{"formula": "bare W(110)", "case": "tetraisopropoxohafnium adsorbed on a full inhibitor layer of acetylacetone (enol) (bound by Hacac → C5H7O2* + ½ H2; 2.7 per nm²), less one molecule per cell,, 1.48 nm² cell, gas at 10 Pa", "xc": "transition-state theory on optB88-vdW//r²SCAN+rVV10", "remark": "not checked against measurements; with estimated vibrations", "log10 of the equilibrium fractional coverage by the intact molecule at 250 °C, ignoring reactions": -4.4}
{"formula": "a-Si₃N₄ surface bearing 4.3 NH₂ groups and 4.3 NH groups per nm²", "case": "(cyclopentadienyl)tris(dimethylamido)hafnium adsorbed on a full inhibitor layer of benzenethiol (bound by PhSH + NH2* → C6H5S* + NH3; 3.4 per nm²), less one molecule per cell,, 10 Pa gas pressure, 1.16 nm² cell", "xc": "transition-state theory on r²SCAN+rVV10", "remark": "not checked against measurements; one patch of a glass that a learned potential made; the slab has a lower form; with estimated vibrations", "log10 of the equilibrium fractional coverage by the intact molecule at 250 °C, ignoring reactions": -7.8}